Computed values

r2SCAN+rVV10 gives a free-standing (-111) film of 6 cation layers cut from monoclinic (P21/c) Hf0.5Zr0.5O2 (Hf and Zr in alternate planes, bare, doped with 2 Gd for Hf and 1 O vacancy per 44 Å² cell, dopants in the middle layers) (remark: not checked against measurements) a mean effective coordination number of Gd of 6.5, a mean bond length of Gd of 2.293 Å, a mean Bader charge of Gd of 2.11 e, a shortest distance from Gd to Gd of 3.59 Å, a shortest distance from Gd to O vacancy of 1.90 Å and a mean change in the bond vectors far from the dopants of 0.06 Å.